Computed values

At the DFT (r2SCAN) level, the Al₄PAsSb₂ (0 1 0) surface [Cm, No. 8] (film 10.4 angstroms in thickness) shows an E_vac − E_CBM of 4.42 eV.
At the DFT (PBE) level, the (110) surface of Nb [Im-3m] (11.7 Å film) shows a surface formation energy of 2.10 J m⁻². Experiment gives Nb (Im-3m) a mean surface energy of 2.21 J/m² (at melting point, in vacuum, zero creep).
According to DFT (PBEsol), a (001)-oriented film of NbC (niobium(IV) carbide) (ca. 9 Å thick) has a work function of 3.64 eV.
At the DFT (LDA) level, rhombohedral elemental antimony [R3̄m, No. 166] (remark: doubtful) shows an average DOS within approximately ±0.4 eV of the Fermi level of 0.204 states/eV per atom.
According to DFT (PBE), HfVB₄ [Immm, No. 71] has an average distance from V to its 12 nearest neighbors of 2.423 Å.
At the DFT (r2SCAN) level, Pt₆NiIrSi₈ [Cm, No. 8] shows a formation energy from the elements of -0.69 eV/atom.
According to DFT (PBEsol), Co₃Au [Pm3̄m, No. 221] has an alloy formation energy referenced to the Fm3̄m phases of gold and cobalt of 149.5 meV per atom, a VRH Poisson's ratio of 0.286, a polycrystalline longitudinal sound velocity of 5.213 km/s, a transverse sound velocity vt of the polycrystalline aggregate of 2.853 km/s and a Debye temperature ΘD from the average sound velocity of 412.6 K.
According to SevenNet-l3i5 (machine-learned potential), C substituting for N (site 3 of 5) in Ga6N5P [Cm] (1 in 10) has a substitutional energy of 1.79 eV.